First-principles data

Sc2PtSi3 (space group Fmmm) by r2SCAN, quasi-harmonic to first order => r2SCAN Grüneisen parameter γ at room temperature 1.44, (∂P/∂T)_V at room temperature (r2SCAN) 3.06 MPa/K
La2NiGa10 (space group I4/mmm) by r2SCAN+rVV10, quasi-harmonic to first order => r2SCAN Grüneisen parameter γ at room temperature 1.64, (∂P/∂T)_V at room temperature (r2SCAN) 3.49 MPa/K